Calculated properties

## Ga4Mn2Y in I4/mmm
DFT-r2SCAN results
electric field gradient Vzz at Y: 5.58 ×10²¹ V/m²
yttrium electric field gradient (EFG) asymmetry parameter: 0.00
electric field gradient Vzz at Mn: -6.70 ×10²¹ V/m²
manganese electric field gradient (EFG) asymmetry parameter: 0.00
unsigned quadrupole coupling constant (QCC) of Mn: 53.4 MHz
highest NQR transition frequency for Mn: 16.0 MHz

## PuNiAgO6 in P-31c
r2SCAN+U results
DOS at EF: 0.13 per eV per atom

## Be2LiNa2H7 in P-421m
DFT-r2SCAN results
formation energy per atom: -0.3 eV per atom

## IrRhBaAs2 in I-4m2
DFT-r2SCAN results
formation energy per atom: -0.9 eV per atom

## Cd(H2PO2)2 in C2/c
r2SCAN+rVV10 shifted to the HSE06 gap results
optical absorption edge at 1 μm⁻¹ (direct transitions only): 6.47 eV
computed E_onset − Eg: 0.11 eV
optical absorption edge at 10 μm⁻¹ (direct transitions only): 6.98 eV
α_dir(589 nm): 0.00 per μm
ideal solar cell efficiency η (thickness L = 0.5 μm, direct absorption): 0.0 %

## Ti7Br16 in P21/c
r2SCAN+U+rVV10 results
average Bader volume of Ti: 11.8 Å3
average Bader volume of Br: 34.1 Å3

## Cs2HgWCl6 in R-3m
DFT-HSE06 results
max. abs. magnetic moment per W atom (within atomic spheres): 1.23 μB

## C18H20N2NiO4 in P-1
r2SCAN+rVV10 results
mh* (∥ a): 1.7 m0

## Ca2Ag3InGa4 in P-4m2
DFT-r2SCAN results
minimum silver–gallium bond distance d_min: 2.52 Å
minimum indium–gallium bond distance d_min: 2.73 Å
minimum calcium–gallium bond distance d_min: 3.27 Å

## HgAg2Cs2Cl6 in R-3m
r2SCAN+rVV10 shifted to the HSE06 gap results
refractive index for 589 nm light polarised normal to the c axis: 1.99
RI at 589 nm (along c): 1.89

## PbCdF6 in P-31c
DFT-r2SCAN results
energy spacing of the two uppermost valence bands: 0.00 eV

## digallium trisulfide (Ga2S3) in C2/m
r2SCAN+rVV10 results
minimum gallium–sulfur bond distance d_min: 2.20 Å